Calculated properties

Task: estimate the r²SCAN+rVV10 result for Fe3As (Pm-3m).
Answer: theoretical Eg 0.00 eV

Task: estimate the DFT-PBEsol result for Sb substituting for Nb in LiNbO2 (P63/mmc) (1 in 8).
Answer: substitution energy 6.18 eV

Task: estimate the DFT-HSE06 result for the (1 0 0) tetragonal LaNiAs2 surface (P4/nmm, no. 129) (9.9 Å slab).
Answer: theoretical Eg 0.00 eV

Q: What does DFT-r2SCAN give for monoclinic Ta10Nb2Ru3 (Cm, no. 8)?
A: The ΔHf is -0.24 eV/atom.

Q: What does r²SCAN-L give for the neutral point defect V_Ta (site 1 of 3) in orthorhombic Ta5Nb7 (Cmmm, no. 65) (niobium-rich, 24 atoms/cell) (remark: doubtful: it includes the strain energy of another functional's geometry)?
A: The formation energy E_f is 2.89 eV.

Task: estimate the DFT-HSE06 result for the point defect Bi_Nb in cubic Sr2AlNbO6 (strontium aluminum niobate) (Fm-3m, no. 225) (1-in-4 replacement) (remark: doubtful: it includes the strain energy of another functional's geometry).
Answer: substitution energy 8.55 eV

Task: estimate the DFT-PBEsol result for boron incorporated on the zinc sublattice (site 2 of 3) in S₂SeZn₃ (P2₁, #4) (substituted fraction x = 1/12) (remark: doubtful).
Answer: total magnetic moment per cell 0.216 μ_B and largest local spin magnetic moment μ_spin 0.036 μ_B

Task: estimate the MS2 result for cubic Nb6BiSb (Pm-3, no. 200) (remark: doubtful: it includes the strain energy of another functional's geometry).
Answer: formation energy referenced to the Pm-3n phases of Nb3Bi and Nb3Sb 3.218 meV/atom

Q: What does DFT-r2SCAN give for tetragonal CsKMnCl4Br2 (I-4m2, no. 119)?
A: The electron band mass is 0.69 m_0.

Task: estimate the DFT-r2SCAN result for monoclinic HfTiVTa2C5 (Pm, no. 6).
Answer: ΔHf -0.83 eV/atom

Q: What does DFT-r2SCAN give for tetragonal La2Rh4AgSb3 (P-4m2, no. 115)?
A: The unit cell dimension a is 4.392 Å and the unit cell dimension c is 11.02 Å.

Q: What does r²SCAN+SOC give for La substituting for Ti (site 3 of 3) in Ba2Ti6O13 (C2/m) (1 in 12)?
A: The density of states within about 0.4 eV of the Fermi energy is 0.270 states/eV per atom.

Task: estimate the PET-OMat-S (machine-learned potential) result for the (11-20) surface of Ru5Co2 (R-3m) (5.3 Å film).
Answer: specific surface energy 2.54 J m⁻²

Q: What does BEEF-vdW give for the neutral point defect C_i in orthorhombic Ag2In (Pnma, no. 62) (cell size N_atoms = 24)?
A: The density of states within about 0.4 eV of the Fermi energy is 0.283 states/eV per atom.

Task: estimate the DFT-HSE06 result for orthorhombic Mg2PtPd (Cmmm, no. 65).
Answer: ΔHf -0.94 eV/atom

Q: What does DFT-r2SCAN give for the (100) surface of Cu2SiSe3 (Cmc21) (11.5 Å film)?
A: The valence band maximum below the vacuum level is 4.94 eV.

Q: What does DFT-PBEsol give for monoclinic Ga6P5Sb (Cm, no. 8) (remark: doubtful)?
A: The electron band mass is 0.25 m_0.

Task: estimate the DFT-r2SCAN result for the (11-20) rhombohedral Ti4C3O surface (R-3m, no. 166) (4.6 Å slab).
Answer: mean nearest-neighbour distance 2.061 Å, vertical distance between the film's topmost and bottommost nuclei 3.136 Å and shortest interatomic distance 2.004 Å

Task: estimate the DFT-PBEsol result for the neutral point defect B_i in tetragonal Fe6AlSn (P4/mmm, no. 123) (cell size N_atoms = 32).
Answer: density of states within about 0.4 eV of the Fermi energy 0.849 states/eV per atom, spin polarization ratio near the Fermi energy -22.51 %, total magnetic moment per cell 44.89 μ_B and largest local spin magnetic moment μ_spin 2.604 μ_B

Task: estimate the evGW@r²SCAN result for NaLiO2 (Cmcm).
Answer: theoretical Eg 6.50 eV

Task: estimate the TASK result for the neutral point defect V_Sc in a sheet of ScInS3 (cell size N_atoms = 20) (remark: doubtful: the cell, or its vacuum, may be too small for this result).
Answer: electron affinity 5.52 eV

Q: What does DFT-HSE06 give for tetragonal Ru2CoAl3 (P4/mmm, no. 123)?
A: The density of states within about 0.2 eV of the Fermi energy is 0.366 states/eV per atom.

Task: estimate the DFT-HSE06 result for InGaAl6P4As4 (Imm2).
Answer: cell volume per atom 22.2 Å³ per atom

Q: What does HSEsol give for the (010) surface of Fe5Si (Cmmm) (11.8 Å film) (remark: doubtful)?
A: The work function Φ is 5.02 eV.